Formula & Space group & Case & Functional & Net magnetic moment [μB/atom] \\
\hline
trigonal NbW$_3$CrN$_5$ & P3m1, no. 156 & -1.5% biaxial strain in the (0001) plane & DFT (LDA) & 0.00 \\
hexagonal Na$_3$Gd$_3$GaAs$_4$ & P6$_3$mc, no. 186 & - & PBE+U & 2.06 \\
CdCl2-type CoCl$_2$ & R$\bar{3}$m, no. 166 & - & B3LYP & 1.00 \\
tetragonal KNaNiF$_4$ & I4mm, no. 107 & +2% uniaxial strain along [110] & PW91 & 0.29 \\
tetragonal FeCo$_2$Ni & P4/mmm, no. 123 & +2% uniaxial strain along [100] & DFT (LDA) & 1.47 \\
orthorhombic Mn$_2$Co$_2$N & Cmmm, no. 65 & - & DFT-r2SCAN & 1.64 \\
Heusler MnCo$_2$Sb & Fm$\bar{3}$m, no. 225 & - & DFT-r2SCAN & 1.50 \\
tetragonal BaMnSn$_2$ & I4/mmm, no. 139 & - & DFT-r2SCAN & 0.00 \\